Simulation summary

Ga2Th (I41/amd, No. 141), -0.8% (001) biaxial strain by AM05 → energy relative to the unstrained structure 1.940 meV/atom, average in-plane normal stress (+ tensile, − compressive) -1.694 GPa
HfSnO4 (Pmma), -4.5% biaxial strain in the (100) plane by PET-MAD-S 1.6 (machine-learned potential) → energy relative to the unstrained structure 62.39 meV/atom, average in-plane normal stress (+ tensile, − compressive) -11.48 GPa
C3Si (P-4m2, No. 115), +2% (001) biaxial strain by RPBE → energy relative to the unstrained structure 11.17 meV/atom, average in-plane normal stress (+ tensile, − compressive) 10.68 GPa
L10 CuAu, +2% (001) biaxial strain by PET-OMat-S (machine-learned potential) → energy relative to the unstrained structure 1.131 meV/atom, average in-plane normal stress (+ tensile, − compressive) 0.513 GPa
VN (P63/mmc), +1% biaxial strain in the (0001) plane, other dimensions held by PET-OMat-S (machine-learned potential) → energy relative to the unstrained structure 3.879 meV/atom, average in-plane normal stress (+ tensile, − compressive) 7.014 GPa
cubic perovskite NbSrO3, -0.5% (001) biaxial strain by PET-MAD-S 1.6 (machine-learned potential) → energy relative to the unstrained structure 0.841 meV/atom, average in-plane normal stress (+ tensile, − compressive) -2.066 GPa
rhombohedral cadmium metastannate, +4.5% biaxial (11-20) strain at constant perpendicular cell length by PET-MAD-S 1.6 (machine-learned potential) → energy relative to the unstrained structure 47.82 meV/atom, average in-plane normal stress (+ tensile, − compressive) 11.71 GPa
Al2ScLaO6 (Imm2, No. 44), +3% (010) biaxial strain by PET-OMat-S+D3(BJ) (machine-learned potential) → energy relative to the unstrained structure 19.91 meV/atom, average in-plane normal stress (+ tensile, − compressive) 9.888 GPa
Al (Fm-3m), +1% biaxial strain in the (001) plane by PBEsol (remark: doubtful) → energy relative to the unstrained structure 2.351 meV/atom
Ga3AsSb2 (Imm2, No. 44), +0.5% strain applied along the [010] axis by PET-OMAD-S (machine-learned potential) → energy relative to the unstrained structure 0.175 meV/atom, uniaxial stress σ (positive in tension) 0.417 GPa
Zr3CN (R-3, No. 148), -3% biaxial (0001) strain at constant perpendicular cell length by PET-OMat-S (machine-learned potential) → energy relative to the unstrained structure 37.57 meV/atom, average in-plane normal stress (+ tensile, − compressive) -13.76 GPa
ZnMg2O3 (C2/m, No. 12), -1% (001) biaxial strain by PBEsol → energy relative to the unstrained structure 2.146 meV/atom, average in-plane normal stress (+ tensile, − compressive) -3.408 GPa
ordered Cd0.5Mg0.5S0.5Se0.5 (P3m1, No. 156), +1.5% biaxial (11-20) strain at constant perpendicular cell length by MACE-MPA-0 (machine-learned potential) → energy relative to the unstrained structure 3.847 meV/atom, average in-plane normal stress (+ tensile, − compressive) 1.499 GPa
ordered Mg0.25Cd0.5Zn0.25O (Amm2, No. 38), -2.4% (001) biaxial strain by MACE-MPA-0 (machine-learned potential) → energy relative to the unstrained structure 4.097 meV/atom, average in-plane normal stress (+ tensile, − compressive) -1.919 GPa
α-zinc phosphide (P42/nmc, No. 137), +2% (001) biaxial strain by PBEsol → energy relative to the unstrained structure 4.349 meV/atom, average in-plane normal stress (+ tensile, − compressive) 2.072 GPa
cupric oxide (CuO) (P42/mmc, No. 131), -4.5% biaxial (001) strain at constant perpendicular cell length by PBE (remark: doubtful) → energy relative to the unstrained structure 50.23 meV/atom, average in-plane normal stress (+ tensile, − compressive) -15.62 GPa